When As3Ca2Ni4Sn (P-4m2) is calculated with r2SCAN, the bare Drude plasma energy is 4.29 eV, the smallest principal value of unscreened ħω_p is 3.82 eV, the first (lowest) plasmon energy is 15.72 eV, the localized surface plasmon resonance quality factor −ε_1/ε_2 at 633 nm is 0.32, the solar energy absorption of an opaque layer is 44 % and the T_lum (film thickness 10 nm) is 46 %.